DFT results

A vacancy of In next to a vacancy of O in InGaZnO4 (P2/m) (with its cations ordered, on the In site with 6 O neighbours at a mean 2.19 Å and the O site with 3 In + 1 Zn neighbours at a mean 2.12 Å, net spin 1 μB at charge +2 and 2 μB at charge +1, in a metastable form at charge +1) was studied in DD-r2SCAN (remark: one charge is never the lowest (negative U); from an extrapolated curve; such values missed their lab check), where its E(q = +1, Req of q = +2) − E(q = +1, Req of q = +1) equals 0.85 eV and its electron–phonon coupling strength (Huang–Rhys factor) in charge state +1, from the geometry of charge state +2 equals 39.
gaseous RhCp(NCMe)⁻ (doublet, anion of: (acetonitrile)(cyclopentadienyl)rhodium) was studied in ωB97X-D3(BJ), where its shortest Rh–C bond length (central atom to ligand) equals 2.277 Å, its longest center-to-ligand Rh–C distance equals 2.377 Å, its d(Rh–N) equals 1.923 Å and its angle at Rh between the Cp ring center and N equals 159 °.